Computed values

Task: estimate the r²SCAN+rVV10 result for tetragonal RuO2(100) on a monoclinic HgCdO2(11-1) substrate (remark: this method failed a lab check: work of separation).
Answer: work of separation (WoS) 0.968 J/m2

Q: What does r2SCAN give for the (211) surface of PaN (Fm-3m)?
A: The surface energy γ is 2.21 J/m2.

Q: What does r2SCAN give for a (011)-oriented surface of orthorhombic Zr4Ta5Os2Al (Amm2)?
A: The surface energy γ is 2.32 J/m2.

Q: What does r²SCAN+rVV10 with HSE06 band edges give for Fm-3m Li2S(111) on Fdd2 Au2O3(010)?
A: The VBO (film − the substrate) is -0.0377 eV and the CBO (film − the substrate) is 1.79 eV.

Task: estimate the r²SCAN+rVV10 with HSE06 band edges result for a film of hexagonal Tm(10-11) on cubic ScPtSb(110) (remark: this method failed a lab check: a barrier's change between two metals on one substrate; 4f levels left out).
Answer: n-SBH 0.700 eV and p-SBH 0.0769 eV

Task: estimate the r²SCAN+rVV10 with HSE06 band edges result for Pnma SrHfO3(010) on Fm-3m NiO(100).
Answer: VBO (film − the substrate) -1.24 eV and CBO (film − the substrate) -0.123 eV

Task: estimate the r²SCAN+rVV10 with HSE06 band edges result for cubic TlCl(110) with a tetragonal MgF2(110) overlayer.
Answer: VBO (film − the substrate) -4.05 eV and CBO (film − the substrate) 3.32 eV

Q: What does r2SCAN give for ZrC on BAs(001)?
A: The interface energy is 0.781 J/m2.